When ordered In0.5Al0.5F3 in Imma, #74 (ion: F, by: interstitial, directions: 1) is calculated with a learned potential (on structures that it relaxed and DFT didn't), the migration energy of interstitial fluorine from a machine-learned potential is 1.04 eV.